Computed values

h-boron nitride (P6$_{3}$/mmc), Mg dopant on a B site paired with a B-on-N antisite ($\mathrm{Mg_{B}}$–$\mathrm{B_{N}}$), at the measured lattice, charge +2, spin 1/2, about Cs symmetry, nucleus: B with 3 N at 1.53 to 1.62 Å, part of the defect and with the most spin / r²SCAN on HSE06 geometries (remark: in a test radical the isotropic part was over 25% off the all-electron value) / isotropic ¹¹B hyperfine coupling constant 209 MHz / b(¹¹B) (A∥ = a + 2b) 31.4 MHz
4H-silicon carbide, Be dopant on a Si site paired with a B dopant on a C site ($\mathrm{Be_{Si}}$–$\mathrm{B_{C}}$), 4H polytype, charge -2, spin 1/2, on the hexagonal site of Si and the quasi-cubic site of C, about Cs symmetry, nucleus: B with 3 Si at 1.91 Å and 1 Be at 2.12 Å, part of the defect and with the most spin / HSE06 (remark: in a test radical the isotropic part was over 25% off the all-electron value) / isotropic ¹¹B hyperfine coupling constant 72.8 MHz / b(¹¹B) (A∥ = a + 2b) 31.0 MHz
B1 magnesium oxide, B dopant on a Mg site paired with a B dopant on a Mg site ($\mathrm{B_{Mg}}$–$\mathrm{B_{Mg}}$), charge +1, spin 1/2, about C2 symmetry, nucleus: B with 3 O at 1.43 to 1.49 Å, 1 B at 1.82 Å and 3 Mg at 2.43 to 2.44 Å, part of the defect and with the most spin, mean of 2 alike / DD-PBE0 on HSE06 geometries (remark: this charge is never the stable one) / isotropic ¹¹B hyperfine coupling constant 183 MHz / b(¹¹B) (A∥ = a + 2b) 28.9 MHz / ¹¹B quadrupolar coupling constant C$_{Q}$ -0.63 MHz / integrated spin magnetization in the atom's Voronoi volume 0.303 electrons